crystal; space group; case; functional; result
rhombohedral Sc3Rh4Ga; R-3m; Cu replacing Rh (8-fold site), site fraction 1/16; r²SCAN; substitution energy E_sub 1.87 eV
rhombohedral PdRhSe3; R-3; Nb replacing Rh, site fraction 1/6; WC; near-Fermi-level density of states (DOS, window half-width ≈ 0.4 eV) 0.574 states/eV per atom
orthorhombic ordered SrTe0.5Se2.5; Cmm2; -; HSE; "optical absorption threshold at 10 per micron 2.623 eV; R(589 nm) 29.10 %; real part of the complex refractive index at 589 nm 3.342; k at 589 nm 0.056; real part of the complex refractive index at 193 nm 1.903; k at 193 nm 1.744"
tetragonal Mg2AgInSe4; I-42m; -; optB88-vdW; electron effective mass m* 0.14 m_0